1. InAgSeTe (R3m, no. 160), +2.4% biaxial strain in the (0001) plane, other dimensions held: TM (remark: doubtful) average vF 3.255 10⁵ m/s
2. SnInAu2 (P4/mmm, no. 123), on the lattice of Au2AgSn: HSE06 (remark: doubtful) average vF 10.13 10⁵ m/s
3. HfAlS2 (R-3m): HSE06 (remark: doubtful) average vF 7.265 10⁵ m/s
4. L12 Al3Pu: LDA (VWN) (remark: not the ground state) average vF 1.460 10⁵ m/s